formula; symmetry; method; result
NiCs₂BrCl₆; #139; r²SCAN+U+rVV10; "electron occupation of the 3p subshell per chlorine atom 5.5; mean energy of the filled chlorine 3p states measured from the valence band edge -1.89 eV"
Ti₂Cr₂GaS₈; #44; r2SCAN meta-GGA; "shear modulus of elasticity 40.9 GPa; Young modulus 103 GPa; Poisson ratio 0.26; crystallographic density Dx 3.56 g/cm³; bulk modulus B 70.1 GPa; universal elastic anisotropy index 0.19"
NaPuCl6; Fm-3m; r²SCAN+rVV10; absolute local spin moment on Pu including SOC 2.91 Bohr magnetons
Au₂Se₄O₁₁; #15; r2SCAN meta-GGA; C46 -4.4 GPa